First-principles data

crystal & symmetry & system & functional & remark & result & experimental value \\
\hline
alpha-sodium ferrite & R$\bar{3}$m, no. 166 & As$_\text{O}$ center, 1/14 substitution & r2SCAN & not the ground state & density of states within about 0.4 eV of the Fermi level 0.190 states/eV per atom; spin polarisation near the Fermi level -93.47 %; net spin moment of the cell 30 μB; largest spin moment on one atom 3.885 μB & - \\
(10$\bar{1}$0)-oriented silver chloride surface & P6$_3$mc, no. 186 & t$_{film}$ = 7.3 Å & rSCAN & - & electron affinity 4.6 eV & AgCl (Fm-3m): electron affinity 3 eV \\